PbZnO2 in P4/nmm
functional: rev-vdW-DF2
density: 7.837 g/cm³
mean distance to the nearest neighbour: 2.112 Å
lattice constant a: 3.943 Å
lattice constant c: 8.303 Å
mean distance from the Zn site to its 4 nearest neighbours: 2.040 Å

stannite-type CuZn2GaSe4
functional: PBEsol+D3(BJ)
calculated smallest direct gap: 0.686 eV